Calculated properties

At the r2SCAN+D4 level, Ag6Au2Te3Se (R3) (remark: doubtful: it includes the strain energy of another functional's geometry) shows a formation energy referenced to the R32 phases of Ag3AuSe2 and Ag3AuTe2 of 0.924 meV/atom.